First-principles data

[r2SCAN meta-GGA] orthorhombic TbPdSn [Pnma, no. 62]: V/N = 22.1 A^3/atom
[r2SCAN meta-GGA] tetragonal YNiSi [I4₁md, no. 109]: average Bader volume of Y = 15.1 Å³, average Bader volume of Ni = 18.4 Å³, average Bader volume of Si = 20.6 Å³
[r2SCAN meta-GGA] orthorhombic Ca₅Al₂As₆ [Pbam, no. 55]: Bader partial charge averaged over Ca sites = 1.43 e, Bader partial charge averaged over Al sites = 1.92 e, Bader partial charge averaged over As sites = -1.83 e
[r²SCAN+rVV10] trigonal KCaScBr₆ [P3̄1c, no. 163]: average Bader volume of K = 22.0 Å³, average Bader volume of Ca = 13.7 Å³, average Bader volume of Sc = 10.4 Å³, average Bader volume of Br = 41.9 Å³
[r2SCAN meta-GGA] Tb2MgGe2 [P4/mbm]: formation enthalpy = -0.89 eV per atom
[r2SCAN meta-GGA] rhombohedral Au₃InGa₇ [R3̄c, no. 167]: real part of the dielectric function at 633 nm = -27, ε2 at 633 nm = 34
[r2SCAN meta-GGA] orthorhombic KAu₄Sn₆ [Fddd, no. 70]: real part of the dielectric function at 633 nm = -9.5, ε2 at 633 nm = 25
[r²SCAN+rVV10] monoclinic K₂Mg₂SeS₂ [C2/m, no. 12]: electron effective mass m* = 0.33 mₑ
[r2SCAN meta-GGA] monoclinic MgTi₂O₅ [C2/c, no. 15]: energy above the convex hull = 23 meV per atom, E_coh per atom = 6.41 eV per atom, density = 3.95 g cm⁻³ [measured: MgTi2O5 (Cmcm): density = 3.66 g/cm³]
[r2SCAN meta-GGA] tetragonal La₂Ga₂Al₅ [P4/mmm, no. 123]: Bader partial charge averaged over La sites = 1.15 e, Bader partial charge averaged over Ga sites = -1.57 e, Bader partial charge averaged over Al sites = 0.17 e
[r2SCAN meta-GGA] triclinic V₂Pd₁₃ [P1̄, no. 2]: nearest-neighbour V–Pd distance = 2.65 angstrom, first-neighbor distance r(Pd–Pd) = 2.68 angstrom
[r2SCAN meta-GGA] rhombohedral YAg₃Se₃ [R3̄, no. 148]: band gap pressure coefficient = 0.6 meV/GPa, calculated V(dE_g/dV) = -0.03 eV, calculated derivative of the smallest direct gap with respect to ln V = -0.03 eV, bulk modulus = 46.5 GPa